{"formula": "MnFePd14", "sg": "P4/mmm", "xc": "r2SCAN + SOC", "magnetocrystalline anisotropy constant [MJ/m³]": -0.65, "magnetic anisotropy energy (MAE) [meV per magnetic atom]": -0.48}
{"formula": "Ba2Pt6GeSb", "sg": "R-3m", "xc": "DFT (r2SCAN)", "EFG Vzz (Pt) [×10²¹ V/m²]": 20.6, "EFG asymmetry (Pt)": 0.77}
{"formula": "Y3AuS6", "sg": "P-1", "xc": "DFT (r2SCAN)", "root-mean-square displacement of Y along one axis at 298 K [Å]": 0.100, "root-mean-square displacement of Au along one axis at 298 K [Å]": 0.081, "root-mean-square displacement of S along one axis at 298 K [Å]": 0.095}
{"formula": "Ba8AgGe2", "sg": "C2/m", "xc": "DFT (r2SCAN)", "EFG Vzz (Ag) [×10²¹ V/m²]": 10.1, "EFG asymmetry (Ag)": 0.42, "EFG Vzz (Ge) [×10²¹ V/m²]": 2.09, "EFG asymmetry (Ge)": 0.02, "absolute value of eQV_zz/h at the germanium nucleus [MHz]": 9.91, "highest NQR transition frequency for Ge [MHz]": 1.65}
{"formula": "amorphous silicon lanthanum oxide (La/(Si+La) = 0.28)", "xc": "r2SCAN+U with HSE06's shift", "remark": "a learned potential made the glass", "calculated E_Tauc [eV]": 6.646, "refractive index n at λ = 633 nm": 1.662}
{"formula": "quartz-type GeO2", "xc": "DFT (r2SCAN)", "root-mean-square displacement of Ge along one axis at 0 K [Å]": 0.037, "root-mean-square displacement of O along one axis at 0 K [Å]": 0.061}
{"formula": "Cd2ZnO3", "sg": "Imm2", "case": "F on O's site, site 4d at 0 0.15 0.78, in the growth that favours it most", "xc": "r2SCAN with HSE06 band edges", "remark": "further charges may be stable; Its formation energy is below zero at every Fermi level, so either the crystal takes up this defect in bulk, or a competing phase that would limit it isn't listed", "formation energy (charge 0, Fermi level at VBM) [eV]": -0.52}
{"formula": "Ni2AuZn3", "sg": "P4/mmm", "xc": "DFT (r2SCAN)", "EFG Vzz (Au) [×10²¹ V/m²]": 14.8, "EFG asymmetry (Au)": 0.00}
{"formula": "ScAuZn11", "sg": "C2/m", "case": "197Au Mössbauer spectroscopy", "xc": "DFT (r2SCAN)", "quadrupole splitting (QS) at the Au site [mm/s]": -0.67, "EFG Vzz (Au) [×10²¹ V/m²]": -5.54, "EFG asymmetry (Au)": 0.93}
{"formula": "NaSr2AmTi4O12", "sg": "P-42m", "xc": "DFT (r2SCAN)", "dNN(Ti–O) [Å]": 1.93, "dNN(Am–O) [Å]": 2.46, "dNN(Na–O) [Å]": 2.57, "dNN(Sr–O) [Å]": 2.57}
{"formula": "half-Heusler TmNiSb", "xc": "DFT (r2SCAN)", "polaronic electron mass [m0]": 0.70}
{"formula": "K2CoO3", "sg": "Cmcm", "xc": "DFT (r2SCAN)", "TN [K]": 41, "T_ord (mean field) [K]": 79, "paramagnetic Curie temperature θp [K]": -83, "magnon energy bandwidth [meV]": 14, "maximum spin-wave velocity [km/s]": 5.9, "minimum spin-wave velocity [km/s]": 1.9}